Calculated properties

Compound	System	Theory	Remark	Stable charge state q [e]
one extra Ga atom in 7% F fluorosilicate glass (SiOF)	Fermi level in the centre of the gap	DD-PBE0 on r2SCAN geometries	not checked against measurements; the glass is a bond-switching model	1